| compound | system | method | remark | nuclear quadrupole coupling constant C_Q of ¹⁷O [MHz] |
|---|---|---|---|---|
| am-InGaZnO4 | O atom (bonded to 1 In, 1 Ga and 2 Zn; 2.74 Å from the defect) at interstitial H (charge -1; as H on metal; nearest metals Zn at 1.6 Å, Zn at 1.8 Å, In at 2.7 Å, In at 2.7 Å and Zn at 3.2 Å) | HSE06 on r²SCAN geometries | such values missed their lab check; a learned potential made the glass; usually not the lowest form at this charge; includes a lasting rearrangement of the glass | 3.18 |